Computed values

[r2SCAN+rVV10] a single B adatom on monolayer WSe2 (remark: a lower site may have been missed; the adatom is metastable, as it's lower once it enters or rearranges the surface): nearest-neighbor Se distance at the lowest-energy site = 1.93 Å, vertical adatom height in the most favourable adsorption site, referenced to the clean surface's outermost atom = -0.07 Å, Bader charge at the lowest-energy site = 0.46 e, magnitude of the adatom's Hirshfeld magnetic moment (spin only) at the lowest-energy site = 0.01 Bohr magnetons
[r2SCAN+rVV10] lone tin adatom on monolayer MoSe2: nearest-neighbor Se distance at the lowest-energy site = 2.65 Å, vertical adatom height in the most favourable adsorption site, referenced to the clean surface's outermost atom = 2.61 Å, Bader charge at the lowest-energy site = 0.25 e, magnitude of the adatom's Hirshfeld magnetic moment (spin only) at the lowest-energy site = 1.35 Bohr magnetons